First-principles data

compound	space group	case	method	remark	result
ZrTe5	Cmcm	+0.75% uniaxial strain along [001]	LDA	-	E(ε) − E(0) 0.408 meV/atom; stress along the uniaxial loading direction (positive for tension) 0.426 GPa
Ca₄AsSe₂Cl	I4/mmm	-	LDA	-	G_Hill 33.99 GPa; polycrystalline Young's modulus (Hill) 84.02 GPa; C11 132.7 GPa; C12 17.93 GPa; C13 18.63 GPa
Ag₃SO₄F	P-43m	-3.6% equibiaxial strain in (001)	DD-RSH-CAM	-	theoretical VBM–CBM gap 4.3 eV
In₅AlSb₃As₃	P3m1	in the Ga₅AlSb₃As₃ lattice	MACE-MPA-0 (machine-learned potential)	-	G_Hill 14.81 GPa; polycrystalline Young's modulus (Hill) 42.31 GPa; C11 128.1 GPa; C12 87.80 GPa; C13 79.15 GPa; C33 131.0 GPa
ordered Cd₀.₅Hg₀.₅S₀.₅Se₀.₅	Ima2	+3% equibiaxial strain in (001)	PBEsol	-	E(ε) − E(0) 5.646 meV/atom; half-trace of the in-plane stress tensor (compression negative) 1.149 GPa
Ca2Co3Cd	R-3m	spins up-up-down	HSE06	doubtful	total energy relative to the calculation initialised with parallel magnetic moments 207.1 meV per Co atom
PtPd₆Cu	P4/mmm	in the PtPd₆Au lattice	OFR2	-	theoretical VBM–CBM gap 0.0 eV
La₃ScBiSb₃	Amm2	-	GAM	-	formation enthalpy -0.6 eV/atom